Computed values

## Ba2YTaO6 (Fm-3m), -2% uniaxial strain along [110]
DFT (PBE) results
remark: without LO-TO splitting
top zone-centre optical mode: 805 cm^-1

## CoNi$_3$ (#139)
MACE-MPA-0 (machine-learned potential) results
cell volume per atom: 11 Å³ per atom

## PbCdTe$_2$ (#166)
r2SCAN meta-GGA results
remark: doubtful: so small a gap may close between the k-points
calculated E$_{gap}$: 0.1 eV

## MoReS$_4$, two-dimensional crystal, +3% equibiaxial in-plane strain
r2SCAN meta-GGA results
average nearest-neighbor distance: 2.390 Å
geometric thickness (center to center of the outermost atoms): 3.048 Å
shortest Mo–neighbor distance in the first coordination shell: 2.409 Å
distance from molybdenum to the furthest atom in its first coordination sphere: 2.449 Å

## tetragonal SnRuSr2O6 (P4/mmm, no. 123), at 5 GPa
r2SCAN meta-GGA results
electronic DOS in a window of about ±0.2 eV centered on the Fermi energy: 0.190 states/eV per atom
spin polarization ratio near the Fermi energy: -96.75 %
maximum site-projected spin moment: 1.437 μB

## InBNP (#160)
DFT (PBE) results
enthalpy of formation: -0.1 eV/atom

## SnSe$_2$ (tin(IV) selenide), two-dimensional crystal, -1.5% equibiaxial in-plane strain
DFT (PBE) results
IP: 5.9 eV

## SrGaAl$_2$Si (#164), -1% [1$\bar{1}$00] uniaxial strain
r2SCAN meta-GGA results
cell parameter a: 4.142 Å
c: 15.47 Å
ρ: 3.432 g/cm^3
average nearest-neighbor distance: 2.682 Å
shortest Al–neighbor distance in the first coordination shell: 2.538 Å
distance from aluminum to the furthest atom in its first coordination sphere: 2.949 Å

## Ge$_3$SiO$_8$ (#10), +1.6% (010) biaxial strain
PBE+D3(BJ) results
calculated lowest direct bandgap: 1.987 eV

## Sr$_2$HfSnO$_6$ (#83), +2% (001) biaxial strain
HSE06@PBE results
calculated lowest direct bandgap: 5.415 eV

## Zr$_2$TaCo$_2$Si$_3$ (#36), -0.8% (001) biaxial strain
r2SCAN meta-GGA results
electronic DOS in a window of about ±0.4 eV centered on the Fermi energy: 0.597 states/eV per atom

## MgZn3O4 (P3m1), -1% biaxial strain in the (10-10) plane
rigid-ion Morse (force field) results
cell volume per atom: 12 Å³ per atom

## Zn5SSe3Te (Imm2), +1.5% biaxial strain in the (001) plane
PET-OMAD-S (machine-learned potential) results
cell volume per atom: 23 Å³ per atom

## CoPt$_3$Cu$_2$ (#156), -4.5% (11$\bar{2}$0) biaxial strain
PET-OMat-S (machine-learned potential) results
elastic strain energy: 61.00 meV/atom
⟨σ$_∥$⟩ (tension positive): -15.17 GPa

## Ag4CuNiIn2 (Pmm2)
WC results
remark: doubtful: it includes the strain energy of another functional's geometry
enthalpy of formation: 0.0 eV/atom

## Pb$_2$HfSnO$_6$ (#25)
GLLB-SC results
calculated E$_{gap}$: 4.3 eV